Computed values

monoclinic HfO2 in P21/c, Sn on Hf's site next to Ta on Hf's site, net spin 1 μB at charge -2 and 2 μB at charge -3 by DD-r²SCAN (remark: the pair isn't bound at some charges; the host also self-traps holes; such values missed their lab check) => spectral width of the emission at T = 0 K (h⁺ capture, initial q = -3) 0.52 eV
4H-SiC in P63mc, O on C's site next to a vacancy of C, on the hexagonal site of C and the quasi-cubic site of C, net spin 0 μB at charge 0 and 1 μB at charge -1, in a metastable form at charge 0 by HISS (remark: such values missed their lab check) => spectral width of the emission at T = 0 K (h⁺ capture, initial q = -1) 0.40 eV
C in Fd-3m, #227, Pt substitutional, net magnetization 0 μB (q = 0), 1 μB (q = -1), metastable geometry for q = -1 by DD-r²SCAN (remark: the spin is unsure; such values missed their lab check) => emission linewidth at 0 K for electron capture by the 0 charge state 0.16 eV, spectral width of the emission at T = 0 K (h⁺ capture, initial q = -1) 0.20 eV
β-Si3N4 in P63/m, C on Si's site, net spin 0 μB at charge 0 and 1 μB at charge -1 by HISS (remark: one charge is never the lowest (negative U); such values missed their lab check) => spectral width of the emission at T = 0 K (h⁺ capture, initial q = -1) 0.47 eV
alpha-Al2O3 in R-3c, #167, C-vacancy pair (C(Al)–v(O)), net magnetization 0 μB (q = +1), 1 μB (q = 0), metastable geometry for q = 0 by DFT-r2SCAN (remark: one charge is never the lowest (negative U); such values missed their lab check) => emission linewidth at 0 K for electron capture by the +1 charge state 0.82 eV, spectral width of the emission at T = 0 K (h⁺ capture, initial q = 0) 0.81 eV